DFT results

According to r²SCAN+rVV10, C4H4CuN2O4Re [P21/c] has an electron mass in a direction 3° away from the perpendicular to the b–c plane of 1.6 m_0, an electron effective mass along a direction 3° from [001] of 2.9 m_0 and an effective mass of electrons along the crystallographic b axis of 3.3 m_0. At the r²SCAN level, MgPtTeO₆ [P4₂nm] shows a m_e* in the ab plane of 0.49 m_0 and an electron effective mass along c of 1.1 m_0. According to r²SCAN, PbPuTiO₆ [P3̄1c] has a m_e* in the ab plane of 29 m_0 and an electron effective mass along c of 41 m_0. At the r²SCAN level, RbNaAgH₃ [P2₁/m] shows an effective mass of electrons along the crystallographic b axis of 0.27 m_0, an electron effective mass along a direction 8° from [001] of 1.2 m_0 and an electron mass in a direction 8° away from the perpendicular to the b–c plane of 6.1 m_0. At the r²SCAN+U level, Ca3Co2O6 [C2/c] shows a m_e* at 8° from [101̄] of 28 m_0. At the r²SCAN+U level, NiGa2O4 [Cm] shows an electron m* at 24° relative to the a axis of 0.28 m_0 and an electron effective mass perpendicular to that direction of 0.30 m_0. At the r²SCAN level, NaPa₂WO₈ [Cmmm] shows an effective mass of electrons along the crystallographic b axis of 3.9 m_0, a conduction-band effective mass along a of 5.3 m_0 and an electron effective mass along c of 44 m_0. According to r²SCAN, Na₄CeO₄ [C2/m] has an effective mass of electrons along the crystallographic b axis of 9.3 m_0. According to r²SCAN+rVV10, Ag₃TcCl₇ [Cm] has an effective mass of electrons along the crystallographic b axis of 5.7 m_0, a m_e* along [101̄] of 6.4 m_0 and a m_e* at 17° from [101] of 7.6 m_0. At the r²SCAN level, CsCaPO₄ (cesium calcium orthophosphate) [P2₁/m] shows an electron mass in a direction 8° away from the perpendicular to the b–c plane of 0.46 m_0, an effective mass of electrons along the crystallographic b axis of 0.50 m_0 and an electron effective mass along a direction 8° from [001] of 0.60 m_0. At the r²SCAN+rVV10 level, Ba₅Hf₄S₁₃ [I4/mmm] shows a m_e* in the ab plane of 0.19 m_0. At the r²SCAN+U level, CeGaSn₂Cl₈ [P1̄] shows a m_e* at 10° from [11̄0] of 32 m_0. According to r²SCAN+U, ordered inverse spinel manganese orthotitanate has a m_e* in the ab plane of 6.3 m_0 and an electron effective mass along c of 2.2 m_0. At the r²SCAN+rVV10 level, C24H38N2O4 [P-1] shows a conduction-band effective mass 12° off the ac-plane normal of 21 m_0 and a m_e* at 15° from [101] of 38 m_0. At the r²SCAN level, LiTaTe3O12 [P1] shows a m_e* at 17° from [011] of 0.63 m_0, a m_e* at 14° from [011̄] of 0.80 m_0 and an electron mass in a direction 15° away from the perpendicular to the b–c plane of 1.0 m_0. According to r²SCAN+rVV10, SiTe₂ (silicon ditelluride) [P2₁/c] has an electron mass in a direction 4° away from the perpendicular to the b–c plane of 0.33 m_0, an electron effective mass along a direction 4° from [001] of 0.54 m_0 and an effective mass of electrons along the crystallographic b axis of 0.69 m_0. According to r²SCAN+rVV10, C₆H₁₆Cl₂N₂ [P2₁/c] has an electron m* at 16° relative to the a axis of 0.88 m_0, an effective mass of electrons along the crystallographic b axis of 2.0 m_0 and an effective electron mass at 16° to the ab-plane normal of 2.0 m_0. At the r²SCAN+U level, Ba₄Mn₃O₇(BO₃) [Amm2] shows an electron effective mass along c of 0.43 m_0 and a conduction-band effective mass along a of 0.51 m_0. According to r²SCAN+U+rVV10, Cs₃Tl₃VBr₈ [R3̄m] has a m_e* in the ab plane of 0.52 m_0 and an electron effective mass along c of 0.91 m_0. According to r²SCAN+rVV10, Fr₂US₃ [C2/m] has an effective mass of electrons along the crystallographic b axis of 8.2 m_0 and a conduction-band effective mass along a of 18 m_0. At the r²SCAN level, Na2Ag2NpS4 [C2/m] shows an effective mass of electrons along the crystallographic b axis of 3.9 m_0, an electron effective mass m* parallel to the reciprocal axis a* of 7.0 m_0 and an electron effective mass along c of 12 m_0. According to r²SCAN+rVV10, KNaTl₂Cl₄ [P2/m] has an effective mass of electrons along the crystallographic b axis of 0.59 m_0, an electron mass in a direction 20° away from the perpendicular to the b–c plane of 0.61 m_0 and an electron effective mass along a direction 20° from [001] of 1.2 m_0. According to r²SCAN+rVV10, SnTe₂Se₆ [C2/m] has an effective mass of electrons along the crystallographic b axis of 0.19 m_0, a m_e* at 22° from [101] of 0.24 m_0 and a m_e* at 19° from [101̄] of 0.42 m_0. At the r²SCAN level, CaEu₄F₁₀ [Immm] shows a conduction-band effective mass along a of 0.52 m_0, an effective mass of electrons along the crystallographic b axis of 0.53 m_0 and an electron effective mass along c of 0.55 m_0.